With DFT (r2SCAN), we obtain for monoclinic Ag3 Ba2 In1 in Cm, monoclinic a plasma frequency ω$_{p}$ of 2.28 eV, an rms band velocity at the Fermi level of 3.60 ×10⁵ m/s, a ρ$_{0}$ × λ of 38.5 ×10⁻¹⁶ Ω m², a smallest principal plasma frequency of 1.77 eV, a largest intraband plasma frequency of 2.78 eV and a ρλ product along the best axis of 31.9 ×10⁻¹⁶ Ω m².
With DFT (r2SCAN), we obtain for monoclinic S2 Se1 Zr2 in C2/m, monoclinic a plasma frequency ω$_{p}$ of 3.59 eV, an rms band velocity at the Fermi level of 4.72 ×10⁵ m/s, a ρ$_{0}$ × λ of 19.2 ×10⁻¹⁶ Ω m², a smallest principal plasma frequency of 2.93 eV, a largest intraband plasma frequency of 4.01 eV and a ρλ product along the best axis of 15.8 ×10⁻¹⁶ Ω m².
Calculations on orthorhombic Ag1 N1 Zr3 in Cmcm, orthorhombic with DFT (r2SCAN) yield a plasma frequency ω$_{p}$ of 3.11 eV, an rms band velocity at the Fermi level of 3.16 ×10⁵ m/s, a ρ$_{0}$ × λ of 17.0 ×10⁻¹⁶ Ω m², a smallest principal plasma frequency of 2.65 eV, a largest intraband plasma frequency of 3.75 eV and a ρλ product along the best axis of 13.0 ×10⁻¹⁶ Ω m².
Calculations on rhombohedral Ga4 Rh1 Ru2 Sc1 in R$\bar{3}$m, rhombohedral with DFT (r2SCAN) yield a plasma frequency ω$_{p}$ of 4.67 eV, an rms band velocity at the Fermi level of 6.77 ×10⁵ m/s, a ρ$_{0}$ × λ of 15.5 ×10⁻¹⁶ Ω m², a smallest principal plasma frequency of 2.60 eV, a largest intraband plasma frequency of 5.42 eV and a ρλ product along the best axis of 11.5 ×10⁻¹⁶ Ω m².